| Formula | Space group | System | Theory | Result |
|---|---|---|---|---|
| Mn2FeAg2 | P4/nmm | - | PBEsol | phonon-limited resistivity at 300 K along the best direction 57.39 μΩ cm; size of the mean spin polarisation of a current that phonons alone scatter 0.00 %; largest spin polarisation along any direction of a current that phonons alone scatter 0.00 % |
| SrCaN | R3m | - | PBEsol | phonon-limited resistivity at 300 K along the best direction 7.46 μΩ cm; ratio of the highest to the lowest resistivity by direction 11.95; phonon-limited resistivity at 77 K by Ziman's formula 1.20 μΩ cm; rise of the phonon-limited resistivity with temperature at 300 K 0.397 % per K; Drude lifetime of the electrons at 300 K 66.5 fs; plasma energy in PBEsol 2.62 eV |
| TlCu2S2 | I4/mmm | - | r2SCAN | phonon-limited resistivity at 300 K along the best direction 33.11 μΩ cm; ratio of the highest to the lowest resistivity by direction 2.92; phonon-limited resistivity at 77 K by Ziman's formula in r2SCAN 6.55 μΩ cm; rise of the phonon-limited resistivity with temperature at 300 K in r2SCAN 0.367 % per K; Drude lifetime of the electrons at 300 K in r2SCAN 13.8 fs; plasma energy in r2SCAN 2.89 eV |
| Fe3Ni | Pm-3n, no. 223 | - | PBEsol | phonon-limited resistivity at 300 K along the best direction 13.16 μΩ cm; mean spin polarisation of a current that phonons alone scatter 92 %; size of the mean spin polarisation of a current that phonons alone scatter 92 %; largest spin polarisation along any direction of a current that phonons alone scatter 92 % |
| Y4GaSe3 | I4/mmm | spin-orbit: if heavy | r2SCAN | phonon-limited resistivity at 300 K along the best direction 37.96 μΩ cm; ratio of the highest to the lowest resistivity by direction 1.92; phonon-limited resistivity at 77 K by Ziman's formula in r2SCAN, with any correction for spin-orbit coupling 7.22 μΩ cm; rise of the phonon-limited resistivity with temperature at 300 K in r2SCAN, with any correction for spin-orbit coupling 0.359 % per K; Drude lifetime of the electrons at 300 K in r2SCAN, with any correction for spin-orbit coupling 12.9 fs; plasma energy in r2SCAN, with any correction for spin-orbit coupling 2.89 eV |
| Fe7Ni8Ga | I4/mmm, no. 139 | - | PBEsol | phonon-limited resistivity at 300 K along the best direction 3.92 μΩ cm; mean spin polarisation of a current that phonons alone scatter 88 %; size of the mean spin polarisation of a current that phonons alone scatter 88 %; largest spin polarisation along any direction of a current that phonons alone scatter 91 % |
| WMn3B4 | Cmc2_1, no. 36 | - | PBEsol | phonon-limited resistivity at 300 K along the best direction 43.40 μΩ cm; mean spin polarisation of a current that phonons alone scatter -55 %; size of the mean spin polarisation of a current that phonons alone scatter 55 %; largest spin polarisation along any direction of a current that phonons alone scatter 77 % |
| NbSiB | Cmcm, no. 63 | - | PBEsol | phonon-limited resistivity at 300 K along the best direction 6.59 μΩ cm; ratio of the highest to the lowest resistivity by direction 2.06; phonon-limited resistivity at 77 K by Ziman's formula 0.55 μΩ cm; rise of the phonon-limited resistivity with temperature at 300 K 0.466 % per K; Drude lifetime of the electrons at 300 K 36.6 fs; plasma energy in PBEsol 3.83 eV |
| Fe3Co4 | I4/mmm | - | PBEsol | phonon-limited resistivity at 300 K along the best direction 2.33 μΩ cm; mean spin polarisation of a current that phonons alone scatter 96 %; size of the mean spin polarisation of a current that phonons alone scatter 96 %; largest spin polarisation along any direction of a current that phonons alone scatter 98 % |
| Sr6Y2ZrN6 | P-31m, no. 162 | spin-orbit: if heavy | r2SCAN | phonon-limited resistivity at 300 K along the best direction 23.22 μΩ cm; ratio of the highest to the lowest resistivity by direction 18.23; phonon-limited resistivity at 77 K by Ziman's formula in r2SCAN, with any correction for spin-orbit coupling 5.47 μΩ cm; rise of the phonon-limited resistivity with temperature at 300 K in r2SCAN, with any correction for spin-orbit coupling 0.376 % per K; Drude lifetime of the electrons at 300 K in r2SCAN, with any correction for spin-orbit coupling 25.3 fs; plasma energy in r2SCAN, with any correction for spin-orbit coupling 2.39 eV |
| Y3InN2 | P6_3/mmc, no. 194 | spin-orbit: if heavy | r2SCAN | phonon-limited resistivity at 300 K along the best direction 22.86 μΩ cm; ratio of the highest to the lowest resistivity by direction 15.84; phonon-limited resistivity at 77 K by Ziman's formula in r2SCAN, with any correction for spin-orbit coupling 6.42 μΩ cm; rise of the phonon-limited resistivity with temperature at 300 K in r2SCAN, with any correction for spin-orbit coupling 0.363 % per K; Drude lifetime of the electrons at 300 K in r2SCAN, with any correction for spin-orbit coupling 9.7 fs; plasma energy in r2SCAN, with any correction for spin-orbit coupling 3.89 eV |
| CoNi2Cu | R-3m, no. 166 | - | PBEsol | phonon-limited resistivity at 300 K along the best direction 2.25 μΩ cm; mean spin polarisation of a current that phonons alone scatter 86 %; size of the mean spin polarisation of a current that phonons alone scatter 86 %; largest spin polarisation along any direction of a current that phonons alone scatter 90 % |
| YCu2Si2 | I4/mmm | spin-orbit: if heavy | r2SCAN | phonon-limited resistivity at 300 K along the best direction 9.56 μΩ cm; ratio of the highest to the lowest resistivity by direction 1.05; phonon-limited resistivity at 77 K by Ziman's formula in r2SCAN, with any correction for spin-orbit coupling 1.24 μΩ cm; rise of the phonon-limited resistivity with temperature at 300 K in r2SCAN, with any correction for spin-orbit coupling 0.389 % per K; Drude lifetime of the electrons at 300 K in r2SCAN, with any correction for spin-orbit coupling 19.1 fs; plasma energy in r2SCAN, with any correction for spin-orbit coupling 5.10 eV |
| LaZn2Al2 | I4/mmm, no. 139 | - | PBEsol | phonon-limited resistivity at 300 K along the best direction 11.44 μΩ cm; ratio of the highest to the lowest resistivity by direction 2.14; phonon-limited resistivity at 77 K by Ziman's formula 2.17 μΩ cm; rise of the phonon-limited resistivity with temperature at 300 K 0.366 % per K; Drude lifetime of the electrons at 300 K 16.6 fs; plasma energy in PBEsol 4.61 eV |
| MgCu2Ge | P6_3/mmc, no. 194 | - | r2SCAN | phonon-limited resistivity at 300 K along the best direction 14.85 μΩ cm |
| Nb3Ge2 | P4/mbm, no. 127 | - | r2SCAN | phonon-limited resistivity at 300 K along the best direction 51.43 μΩ cm |
| ScZr2B2N2 | R-3m | - | PBEsol | phonon-limited resistivity at 300 K along the best direction 9.73 μΩ cm; ratio of the highest to the lowest resistivity by direction 1.86; phonon-limited resistivity at 77 K by Ziman's formula 0.56 μΩ cm; rise of the phonon-limited resistivity with temperature at 300 K 0.495 % per K; Drude lifetime of the electrons at 300 K 18.6 fs; plasma energy in PBEsol 4.79 eV |
| Y2Fe3Co | R-3m, no. 166 | - | PBEsol | phonon-limited resistivity at 300 K along the best direction 20.69 μΩ cm; mean spin polarisation of a current that phonons alone scatter 25 %; size of the mean spin polarisation of a current that phonons alone scatter 25 %; largest spin polarisation along any direction of a current that phonons alone scatter 29 % |
| Gd2Fe3Ni7 | Cmmm, no. 65 | - | PBEsol | phonon-limited resistivity at 300 K along the best direction 17.02 μΩ cm; mean spin polarisation of a current that phonons alone scatter -77 %; size of the mean spin polarisation of a current that phonons alone scatter 77 %; largest spin polarisation along any direction of a current that phonons alone scatter 90 % |
| Mn2Al3 | I4/mmm, no. 139 | - | PBEsol | phonon-limited resistivity at 300 K along the best direction 24.06 μΩ cm; size of the mean spin polarisation of a current that phonons alone scatter 0.00 %; largest spin polarisation along any direction of a current that phonons alone scatter 0.00 % |
| L12 Co3Pt | - | - | PBEsol | phonon-limited resistivity at 300 K along the best direction 3.48 μΩ cm; mean spin polarisation of a current that phonons alone scatter 89 %; size of the mean spin polarisation of a current that phonons alone scatter 89 %; largest spin polarisation along any direction of a current that phonons alone scatter 89 % |
| MnCu7 | Fm-3m | - | PBEsol | phonon-limited resistivity at 300 K along the best direction 8.33 μΩ cm; size of the mean spin polarisation of a current that phonons alone scatter 0.00 %; largest spin polarisation along any direction of a current that phonons alone scatter 0.00 % |
| YGa2 | P6/mmm | spin-orbit: if heavy | r2SCAN | phonon-limited resistivity at 300 K along the best direction 23.11 μΩ cm; ratio of the highest to the lowest resistivity by direction 2.00; phonon-limited resistivity at 77 K by Ziman's formula in r2SCAN, with any correction for spin-orbit coupling 5.55 μΩ cm; rise of the phonon-limited resistivity with temperature at 300 K in r2SCAN, with any correction for spin-orbit coupling 0.348 % per K; Drude lifetime of the electrons at 300 K in r2SCAN, with any correction for spin-orbit coupling 7.7 fs; plasma energy in r2SCAN, with any correction for spin-orbit coupling 4.78 eV |
| Fe2NiH | P-3m1, no. 164 | - | PBEsol | phonon-limited resistivity at 300 K along the best direction 4.91 μΩ cm; mean spin polarisation of a current that phonons alone scatter 93 %; size of the mean spin polarisation of a current that phonons alone scatter 93 %; largest spin polarisation along any direction of a current that phonons alone scatter 95 % |